First-principles data

1. chromium(IV) oxide (CrO2) (Pnma): Boltzmann equation in r2SCAN+U κC/(κP + κC) at T = 300 K (r2SCAN+U phonon BTE) 0.97 %, mean relative phonon linewidth at 300 K (BTE, r2SCAN+U) 0.94 %
2. ordered Ba0.75Sr0.25MoO4 (P1): Boltzmann equation in r2SCAN+U κC/(κP + κC) at T = 300 K (r2SCAN+U phonon BTE) 18.00 %, ratio of maximum to minimum directional lattice thermal conductivity at 300 K from the Boltzmann transport equation with r2SCAN+U 1.23, r2SCAN+U BTE phonon thermal conductivity κph in the direction of poorest heat conduction at 300 K 1.76 W m⁻¹ K⁻¹, mean relative phonon linewidth at 300 K (BTE, r2SCAN+U) 2.50 %, directionally averaged κL at 300 K (BTE, r2SCAN+U) 1.96 W m⁻¹ K⁻¹